Calculated properties

Bi4Ti3O12 (space group I4/mmm)
functional: r²SCAN
crystal density: 8.18 g/cm3
E_compound − E_competing phases: 58 meV atom⁻¹
cohesive energy per atom: 5.25 eV per atom
experimental value: density = 7.96 g/cm³ (tetragonal)

anhydrous lithium hydroxide (space group Ama2)
functional: r²SCAN+D4
crystal density: 1.75 g/cm3
E_compound − E_competing phases: -74 meV atom⁻¹
experimental value: LiOH (P4/nmm): density = 1.46 g/cm³ (293 K)

Cu3SbSe4 (space group I-42m)
functional: PBE
crystal density: 5.58 g/cm3
E_compound − E_competing phases: -10 meV atom⁻¹
cohesive energy per atom: 3.15 eV per atom
DOS at the Fermi level: 0.35 per eV per atom
experimental value: density = 6 g/cm³ (298 K, pycnometric)

NaB3C (space group P4/mbm)
functional: r²SCAN
crystal density: 2.42 g/cm3
cohesive energy per atom: 5.62 eV per atom

GeLi8Mg (space group P4/nmm)
functional: PBE
crystal density: 1.36 g/cm3
cohesive energy per atom: 1.94 eV per atom
DOS at the Fermi level: 0.29 per eV per atom

Al2CrGaO6 (space group R3)
functional: r²SCAN+U
crystal density: 4.96 g/cm3

LiMn2Ir4Si2 (space group I4/mmm)
functional: r²SCAN
crystal density: 11.69 g/cm3
cohesive energy per atom: 5.61 eV per atom
DOS at the Fermi level: 0.461 per eV per atom

thallium lead triiodide (space group Cmcm)
functional: r²SCAN+rVV10
crystal density: 6.48 g/cm3
E_compound − E_competing phases: -1 meV atom⁻¹
cohesive energy per atom: 2.70 eV per atom
experimental value: density = 6.44 g/cm³ (X-ray density from unit cell)